Simulation summary

r2SCAN run on Sc2CrBe3 in P63/mmc finished: net magnetic moment = 0.00 μB/atom
r2SCAN run on Co₂MnNPt in P4/mmm finished: formation energy = -0.28 eV/atom
HSE06 run on perovskite CaS₃Zr finished: computed band gap = 2.03 eV
r²SCAN+rVV10 run on CrCuSe₄Sn in Imma finished: density = 5.99 g/cm³, energy above competing phases = -21 meV/atom, cohesive energy = 3.74 eV/atom; vs experimental value: CrCuSe4Sn (cubic, Fd-3m): density = 5.85 g/cm³ (experimental density)